{"compound": "ZrTiMn₁₁", "space_group": "#8", "method": "r2SCAN", "mean Bader effective charge QB of Zr [e]": 1.40, "mean Bader effective charge QB of Ti [e]": 1.03, "mean Bader effective charge QB of Mn [e]": -0.22}
{"compound": "CoMo₂S₄", "space_group": "#15", "method": "r2SCAN", "mean Bader effective charge QB of Co [e]": 0.90, "mean Bader effective charge QB of Mo [e]": 1.24, "mean Bader effective charge QB of S [e]": -0.85}